First-principles data

Calculations on interstitial silicon in trinickel silicide (space group Pm-3m, #221) (with one nickel atom dislodged from its original site) with PBEsol + defect scattering theory (remark: not checked against measurements; less reliable, as a host atom has left its site) yield a residual resistivity per atomic percent in the dilute limit of 124 μΩ cm per at.%.

With r2SCAN, we obtain for an O atom (bonded to 2 In, 1 Ga and 1 Zn; 3.42 Å from the defect) at an O vacancy holding one H (charge +1; as H on metal; the missing O was bonded to 1 In and 3 Zn; nearest metals In at 2.0 Å, Zn at 2.1 Å, Zn at 2.2 Å, Zn at 2.7 Å and Zn at 3.2 Å) in amorphous In-Ga-Zn oxide (In:Ga:Zn = 3:1:1) (remark: not checked against measurements; a learned potential made the glass; without the cell's charged background, about 0.2 eV higher per unit of positive charge; with the core hole its sign may differ) an O 1s binding energy shift in the initial-state approximation, relative to the O mean in the pristine film of 0.39 eV and a defect-induced initial-state shift in the O 1s binding energy of the same atom of 0.00 eV.

Calculations on a defect pair of silicon replacing aluminum and an aluminum monovacancy in alpha-aluminum(III) oxide (charge 0, spin 1, about C1 symmetry, nucleus: Al with 6 O at 1.82 to 1.99 Å, 1.94 Å from the atom with the most spin) with HSE06 (remark: the isotropic part lacks core polarization) yield a smallest-magnitude principal value of the ²⁷Al hyperfine tensor of -10.1 MHz, an aluminum-27 A-tensor principal value ranked second by magnitude of -12.0 MHz and a largest-magnitude principal value of the ²⁷Al hyperfine tensor of -12.0 MHz.

Calculations on the recoil ejection of SiF2 from the surface of Si0.5Ge0.5(100)-(2×1):H surface (initially one H per dimer atom) with HF added at a coverage of 1.6 nm⁻² (kick along the outward normal to the group SiF2 as a whole, which has 1 Si-Si and 1 Si-Ge bonds to the surface and whose Si lies 1.45 Å below the highest atom, 1.22 nm² cell at 0 K) with r2SCAN molecular dynamics (remark: not checked against measurements) yield an estimated outward kinetic energy Ek retained by SiF2 after ejection by a recoil of 4.909 eV of 0.04 eV and an estimated outward kinetic energy Ek retained by SiF2 after ejection by a recoil of 5.179 eV of 0.19 eV.

With DD-PBE0 on HSE06 geometries, we obtain for an iron substitutional in diamond cubic elemental silicon (charge 0, spin 2, about Cs symmetry, nucleus: Si with 3 Si at 2.33 to 2.37 Å and 1 Fe at 2.39 Å, 2.39 Å from the atom with the most spin, mean of 2 alike) (remark: the isotropic part lacks core polarization) an isotropic hyperfine interaction with the ²⁹Si nucleus of -3.25 MHz and an anisotropic ²⁹Si hyperfine constant b (A∥ = a + 2b) of -2.70 MHz.

With PBE0-D3(BJ), we obtain for the gas-phase reaction [CdMe2]2 → 2 CdMe2 (remark: not checked against measurements; the dimer is a loose pair) a dissociation enthalpy at 298 K of 10.7 kJ mol⁻¹ and a ΔS_rxn at 298 K and 1 bar of 100 J/(mol K).

With HSE06 on r2SCAN geometries, we obtain for an In atom (bonded to 5 O; 2.80 Å from the defect) at an O vacancy (charge 0; the missing O was bonded to 2 In, 1 Ga and 1 Zn; nearest metals Ga at 1.5 Å, Zn at 2.2 Å, In at 2.3 Å, In at 2.8 Å and Ga at 3.3 Å) in amorphous InGaZnO4 generated with a cooling rate of 270 K/ps (remark: such values missed their lab check, which had only other elements; a learned potential made the glass; the sign means little, as η is near 1) a C_Q(¹¹⁵In) of -308 MHz.

With r2SCAN+rVV10, we obtain for HfCl4 on the bare MgO(100) surface (molecular adsorption, coverage 0.71 nm⁻²) (remark: not checked against measurements; a bond of the surface opens) an adsorption energy (negative if bound) of -2.46 eV.

With ωB97M-V/SMD//B3LYP-D4 with no outer waters, we obtain for the neutral complex [WO2(C6H5O3)(OH)(H2O)] in water (distorted octahedral, singlet, ligand bound by 1 carbonyl O and 1 phenolic O; ligand, in any protonation state: maltolate) a partial charge on W from IAO population analysis of 2.05 e, an intrinsic atomic orbital charge on the maltolate ligand of -0.32 e, an IAO partial charge of the OH ligand of -0.40 e, an IAO atomic charge averaged over the oxo O atoms of -0.73 e, an intrinsic atomic orbital (IAO) charge of the aqua ligand of 0.12 e and a q_IAO(most positive H) of 0.431 e.

Calculations on the reaction As2(g) → As2* (adsorption of a growth species) on clean GaAs(001)-β2(2×4) (2.55 nm² surface cell) with HSE06-D3(BJ)//r2SCAN+rVV10 (remark: not checked against measurements) yield a reaction energy for adsorption (negative if exothermic) of -1.77 eV.

Calculations on beryllium replacing silicon in α-quartz silicon(IV) oxide (space group P3221, #154) (μ_tot(q = 0) = 0 μB, μ_tot(q = -1) = 1 μB) with r2SCAN (remark: the spin is unsure; a lower electronic state was found; one vibration describes it poorly; from an extrapolated curve; such barriers missed their lab check, and real ones can be far lower) yield a classical activation energy for electron capture at charge 0, from the CC diagram of 0.06 eV.

Calculations on MoO2Cl2 on clean Co(0001) (molecular adsorption, coverage 1.19 nm⁻²) with r2SCAN+rVV10 (remark: partly dissociated, with a bond stretched by over 18%; at best metastable, as a reacted form is lower in r2SCAN+rVV10) yield a surface deformation energy of 0.37 eV, an adsorbate distortion energy of 3.46 eV, an adsorbate-surface interaction energy relative to the deformed fragments of -6.59 eV, a dispersion component of the adsorption energy from the nonlocal correlation functional of -0.65 eV, a zero-point energy change upon adsorption (ΔZPE) of -0.01 eV and a maximum adsorbate vibrational wavenumber (harmonic approximation) of 822 cm^-1.

With harmonic transition-state theory on RPBE//rev-vdW-DF2, we obtain for the reaction AlH3(N(CH3)3)* → AlH3* + N(CH3)3* on Mo(110) precovered with 10.7 F per nm² (surface cell area 1.12 nm²) (remark: the layer has a lower arrangement that the search missed; the barrier may be too high, as the path starts above the reactants' lowest state; the layer rearranges into a higher form than its reference, and a lower one may exist; only an estimate, as no saddle converged; may be too fast, as any rise to the separated fragments isn't counted) a common logarithm of the reaction probability per surface collision from the gas phase at 300 °C, layer blocking not included of -0.9.

Calculations on an isolated system of one neutral boron atom and one neutral platinum atom (lowest-energy state found, μ > 0 for Pt(δ+) polarity) with scalar-relativistic r2SCAN yield a permanent dipole moment (PDM) at R = 0.2 Å of 0.35 D, a permanent dipole moment (PDM) at R = 0.25 Å of 0.23 D, a permanent dipole moment (PDM) at R = 0.3 Å of -2.02 D, a permanent dipole moment (PDM) at R = 0.35 Å of -2.15 D, a permanent dipole moment (PDM) at R = 0.4 Å of -1.97 D and a permanent dipole moment (PDM) at R = 0.45 Å of -1.81 D.

With RPBE//r2SCAN+rVV10, we obtain for the reaction Hf* + F* + H2(g) → HfH* + HF(g) at a top Hf atom (originally bonded to 6 F) on amorphous HfF4 (1.39 nm² cell) (remark: not checked against measurements; one site of one small amorphous model) a ΔE_uptake of the ligand of 2.13 eV.

With harmonic transition-state theory on rev-vdW-DF2, we obtain for the reaction star-C4* → CCC* + C* on Si-terminated PtSi(011) (axes b < a < c) (star-C4: three bare carbon atoms around a fourth) (remark: this method missed its lab check on barriers; the surface itself rearranges) a log10 kf(200 °C) in s⁻¹ of 6.3, a log10 kf(300 °C) in s⁻¹ of 7.5, a log10 kf(400 °C) in s⁻¹ of 8.4 and a log10 of the reverse rate constant in s⁻¹ at 300 °C, per site at unit coverages of 1.1.

With LAK ΔSCF on r2SCAN geometries, we obtain for an In atom (neighbours O at 2.05, 2.08, 2.15, 2.17 and 2.25 Å; nearest metal Ga at 3.01 Å; 2.56 Å from the defect) at interstitial H (charge +1; as a hydroxyl; nearest metals In at 2.5 Å, In at 2.6 Å, Ga at 2.6 Å, In at 2.6 Å and In at 2.7 Å) in amorphous InGaO_x (In/Ga = 2/1) (remark: not checked against measurements; a learned potential made the glass; without the cell's charged background, about 0.2 eV higher per unit of positive charge) an In 3d chemical shift in binding energy, referenced to the average of all In sites in the defect-free film of 0.34 eV.

With PBEsol (partly with r2SCAN force constants) + T-matrix and Boltzmann transport, we obtain for chromium replacing aluminum in wurtzite aluminium nitride (space group P63mc, #186) (charge state +1, 2 unpaired electrons, free-carrier scattering neglected, directionally averaged) (remark: the same calculation in r2SCAN missed its lab check on dopants that give free carriers; the defect's scattering is probably a little low; leaves out scattering by the defect's spin or reorientation) a lattice thermal conductivity (LTC) with 1 × 10^17 defects/cm^3 at room temperature of 312 W/(m K), a lattice thermal conductivity (LTC) with 1 × 10^18 defects/cm^3 at room temperature of 309 W/(m K), a κ_lat(300 K) at a defect concentration of 1×10¹⁹ cm⁻³ of 285 W/(m K), a κ_latt(300 K) at a defect concentration of 1×10²⁰ cm⁻³ of 189 W/(m K) and a κL at room temperature with 1 × 10²¹ defects/cm³ of 77.7 W/(m K).

Calculations on Ni-for-Zr substitution in amorphous Ni50Zr50 (average over sites) with PBEsol on r2SCAN geometries (remark: not checked against measurements; a learned potential made the glass; only 2 sites gave a value) yield a substitutional defect formation energy (bulk Ni and bulk Zr reservoirs) of 0.19 eV.

With transition-state theory on ωB97M-V//r2SCAN+rVV10 with a CCSD(T) cluster correction, we obtain for the reaction H(g) + CH3* → CH2* + H2(g) (abstraction by a radical) at a surface C atom on otherwise H-covered diamond(001)-2×1 (adjacent C-H group, surface supercell of 1.01 nm²) (remark: r2SCAN+rVV10 missed its lab check on barriers) a common logarithm of the barrier-crossing frequency per free site, in s⁻¹, from the gas at 1 Torr and 700 °C of 3.1, a common logarithm of the barrier-crossing frequency per free site, in s⁻¹, from the gas at 1 Torr and 900 °C of 3.5 and a common logarithm of the barrier-crossing frequency per free site, in s⁻¹, from the gas at 1 Torr and 1100 °C of 3.8.

Calculations on the elementary step CHCHC* + * → CHCC* + H* on Al3Ti(110) with Al termination with rev-vdW-DF2 (remark: the surface itself rearranges; the saddle is mainly another motion than the bond's breaking) yield a C-H bond length in the transition state (breaking bond) of 1.15 Å, a magnitude of the TS imaginary frequency with the slab atoms held fixed of 552 cm^-1, a net atomic Bader charges summed over the adsorbate in the transition state of -2.93 e and a ZPE difference between transition state and initial state of -0.08 eV.

Calculations on the gas-phase dissociative electron attachment e⁻ + SiMe3(CH2Ph) → SiMe2(CH2Ph) + CH3⁻ with r2SCAN-D4//ωB97X-D3(BJ) (remark: not checked against measurements) yield an Eth (thermochemical, 0 K) of 3.73 eV.

Calculations on Al migration by the vacancy mechanism in Cu (space group Fm-3m) (path: the lowest for long-range travel, on Cu's site, paired with a vacancy of Cu) with RPBE (remark: a rival form or path lies close; the same calculation in PBEsol missed its lab check) yield a lowest principal value of the migration dipole tensor, P_saddle − ⟨P_ground⟩ with the ground state averaged over its orientations (positive when it dilates the lattice) of -0.7 eV, a middle principal value of the elastic dipole difference between the transition state and the orientational average of the ground state, positive for expansion of -0.1 eV and a highest principal value of the activation elastic dipole tensor (saddle point minus orientation-averaged ground state, positive for expansion) of 5.1 eV.

Calculations on the gas-phase reaction HfF4(NH3) → HfF4 + NH3 with PBE0-D3(BJ) (remark: not checked against measurements) yield a bond dissociation enthalpy at 298 K of 95.7 kJ mol⁻¹ and a ΔS_rxn at 298 K and 1 bar of 127 J/(mol K).

Calculations on trisilicon tetranitride (space group P63/m, #176) (β-Si3N4 prototype, compression ∥ [2-1-10], all other σij = 0) with r2SCAN (remark: the structure may change to another form before the highest stress) yield a ΔV/V0 at a compressive strain of 25.5% of -14.4 %.

Calculations on the fcc Au(111) / bcc W(110) junction (lowest layer listed first, 14 and 15 surface cells matched, strain within 1.3%, close-packed rows parallel) with PBEsol + Landauer transport (remark: the same calculation in r2SCAN missed its lab check; an idealized interface) yield an ASR (area-specific resistance) of 2.79 fΩ m², an average reflection probability R for electrons incident from the lower Au side of 70.1 %, an average electron reflection coefficient, incident from the top W of 71.6 % and a Landauer conductance divided by cross-sectional area of 0.2538 ×10¹⁵ S/m².

Calculations on a defect pair of aluminum replacing gallium and an interstitial hydrogen atom in beta-gallium sesquioxide (charge +1, at a 6-fold site of Ga, Cs symmetry, local vibrational mode: the 2nd highest of 2, a bend or wag of H across its bond to O) with PBEsol at r2SCAN's lattice yield a harmonic vibrational wavenumber of 1004 cm^-1.

With HSE06, we obtain for Ca-Nb co-doped m-ZrO2 (P21/c), 3.12 cat% Ca and 6.25 cat% Nb (relaxed lattice parameters and positions (zero stress), one Zr29Nb2CaO64 SQS, no configurational averaging) (remark: not checked against measurements) a shortest axis of the pseudocubic unit cell of 5.146 Å, a bpc (apc ≤ bpc ≤ cpc) of 5.194 Å and a longest pseudocubic lattice parameter of 5.322 Å.

With r2SCAN ΔSCF on r2SCAN+rVV10 geometries, we obtain for a surface Hf atom (bonded to 7 O, and to O of the adsorbate; 3.3 Å below the adsorbate-free surface's top heavy atom) beside reacted MeSO3H (split into CH3O3S (on Hf) and H (on O)) on amorphous HfO2 surface at a coverage of 6.7 OH per nm² (0.84 nm⁻² coverage) (remark: its lab check passed, but had no case like this; one small patch, and a learned potential made the glass; other products may be lower; less sure for a transition metal in a compound) a XPS chemical shift of Hf 4f7/2 from the substrate component of 0.41 eV, an initial-state part of BE(Hf 4f7/2) − BE(substrate Hf 4f7/2) of 0.36 eV and a final-state contribution to the Hf 4f7/2 core-level shift relative to the substrate peak of 0.05 eV.

Calculations on the gas-phase dissociative electron attachment e⁻ + Zn(tBu)2 → Zn(tBu)⁻ + tBu with ωB97M-V//ωB97X-D3(BJ) (remark: not checked against measurements) yield an Eth (thermochemical, 0 K) of 1.50 eV.

With r2SCAN+rVV10, we obtain for one Hf atom on defect-free freestanding single-layer GaSe (remark: this method missed its lab check; a lower state that displaces an atom of the sheet isn't counted) an Eb at the lowest-energy site, relative to the free atom (positive = bound) of 3.66 eV and a lowest-energy-site energy with respect to bulk hafnium of 3.03 eV.

Calculations on the reaction MoCl5 → MoCl4* + Cl* at a full inhibitor layer of tris(dimethylamino)(methyl)silane (bound by SiMe(NMe2)3 → SiC5H15N2* + C2H6N*; 1.3 per nm²), less one molecule per cell, on bare tungsten(110) (1.48 nm² surface unit cell, gas-phase pressure of 10 Pa) with transition-state theory on optB88-vdW//r2SCAN+rVV10 (remark: not checked against measurements; other bonds change too; the product can fall back, so it assumes a further step that takes 1 s; with estimated vibrations) yield a common logarithm of the net per-site reaction rate in s⁻¹ at 250 °C, competition from other reactions ignored of 1.3, a common logarithm of the net per-site reaction rate in s⁻¹ at 400 °C, competition from other reactions ignored of 1.2 and a common logarithm of the net per-site reaction rate in s⁻¹ at 550 °C, competition from other reactions ignored of 1.2.